2H-AlN, N self-interstitial (Nᵢ), charge +1, spin 1, about Cs symmetry, nucleus: Al with 4 N at 1.84 to 1.90 Å, 1.9 Å from the atom with the most spin / DD-PBE0 on HSE06 geometries / quadrupole coupling constant CQ(²⁷Al) 13.0 MHz / Voronoi atomic spin population ρ 0.028 electrons